DFT results

r2SCAN+rVV10 predicts that Sr3GeS4 (space group Pmm2) has an effective mass of electrons of 0.69 m_0.

r2SCAN+U predicts that Li3NiFe3O8 (space group R-3m) has an effective mass of electrons of 1.30 m_0.

DFT-r2SCAN gives ScSbO4 (space group I41md) an effective mass of electrons of 0.38 m_0.

HSE06 + SOC predicts that Cu2HgSnSe3S (space group Cm) has an effective mass of electrons of 0.08 m_0.

DFT-r2SCAN predicts that Ca5Al2P6 (space group Pbam) has an effective mass of electrons of 0.47 m_0.

r2SCAN+rVV10 gives Ca2SI2 (space group R-3m) an effective mass of electrons of 0.81 m_0.

r2SCAN+rVV10 predicts that Ra2SbCl (space group R-3m) has an effective mass of electrons of 0.43 m_0.

r2SCAN+U gives KBa2UO5 (space group Immm) an effective mass of electrons of 2.10 m_0.